* Ni7GaBi2As2 [I4/mmm]: r2SCAN interband ε2 (0.5 eV) 67, interband ε2 (0.75 eV) 59, interband ε2 (1 eV) 55, interband ε2 (1.25 eV) 48, interband ε2 (1.5 eV) 33, interband ε2 (2 eV) 21
* rhodium phosphate (RhPO₄) [Imma]: r2SCAN gap slope with pressure 31.0 meV/GPa, calculated gap slope with log volume -3.85 eV, calculated least direct gap slope with log volume -3.83 eV, hydrostatic bulk modulus 124 GPa
* HfCo₄Ru [F-43m]: r2SCAN unscreened plasma energy of free electrons 3.26 eV, lowest plasmon 9.63 eV, plasmonic quality −ε1/ε2 at 633 nm 0.22, sunlight absorbed by an opaque piece 36 %, daylight through a 10 nm film 21 %, mean interband ε2 from 800 to 2500 nm 62
* Sc2HfRh4Zn [R-3m]: r2SCAN volume 16 Å³/atom
* perovskite YTiO₃: r2SCAN+U elastic constant (C11) 311 GPa, elastic constant (C12) 159 GPa, elastic constant (C13) 158 GPa, elastic constant (C22) 262 GPa, elastic constant (C23) 107 GPa, elastic constant (C33) 290 GPa
* Nb₂Co₇ [Fmmm]: r2SCAN energy of formation 0.0 eV/atom
* Sc₂ZrZn₅ [I4/mmm]: r2SCAN interband ε2 (0.5 eV) 54, interband ε2 (0.75 eV) 50, interband ε2 (1 eV) 31, interband ε2 (1.25 eV) 27, interband ε2 (1.5 eV) 23, interband ε2 (2 eV) 20
* TiV2Ir [Ama2]: r2SCAN mean Bader basin volume (Ti) 9.8 Å³, mean Bader basin volume (V) 11.3 Å³, mean Bader basin volume (Ir) 24.1 Å³
* K₂Pb₂Ge₂O₇ [P-3]: r2SCAN mean Bader charge (K) 0.87 e, mean Bader charge (Pb) 1.25 e, mean Bader charge (Ge) 2.46 e, mean Bader charge (O) -1.31 e
* K4La3InO8 [R-3m]: r2SCAN distance to the next valence band 0.00 eV
* Cu₃POSe₃ [Cm]: r2SCAN distance to the next valence band 0.62 eV
* NiP4 [C2/c]: r2SCAN nearest neighbours (P–P) 2.21 Å, nearest neighbours (Ni–P) 2.24 Å